NaAsTe2 [R3m, No. 160] was studied in DD-r2SCANH, where its calculated bandgap equals 0.99 eV.